Computed values

## C15 TaV2 [Fd-3m], +3.6% biaxial strain in the (001) plane
r2SCAN results
average DOS within approximately ±0.2 eV of the Fermi level: 1.117 states/eV per atom
ΔE vs. the undeformed cell: 22.18 meV per atom
half-trace of the in-plane stress tensor (compression negative): 7.402 GPa

## Li$_{6}$CS [P$\bar{6}$m2]
PBEsol results
average DOS within approximately ±0.2 eV of the Fermi level: 0.111 states/eV per atom

## AgIn$_{2}$ [R3m], uniaxial ε_[11$\bar{2}$0] = +1.5%, ε$_{⊥}$ = 0
LDA results
average DOS within approximately ±0.2 eV of the Fermi level: 0.396 states/eV per atom
σ$_{uniaxial}$ (tensile > 0): 0.958 GPa

## Pb$_{2}$CoZnS$_{4}$ [P4/mmm], 3 GPa
BLYP results
average DOS within approximately ±0.2 eV of the Fermi level: 0.543 states/eV per atom
spin polarisation of the electronic states near the Fermi level: -71.75 %
maximum local spin moment: 1.198 μ_B

## B2 ZnAg
r2SCAN results
average DOS within approximately ±0.2 eV of the Fermi level: 0.233 states/eV per atom
average v$_{F}$: 14.69 10⁵ m/s

## Pt2CuZn [Fm-3m]
LDA results
remark: doubtful
average DOS within approximately ±0.2 eV of the Fermi level: 0.166 states/eV per atom

## TiNbAl$_{6}$ [C2/m], 8 GPa
PBEsol results
average DOS within approximately ±0.2 eV of the Fermi level: 0.314 states/eV per atom

## TaTi$_{2}$PtSi$_{4}$ [Pmmm]
PBEsol results
average DOS within approximately ±0.2 eV of the Fermi level: 0.752 states/eV per atom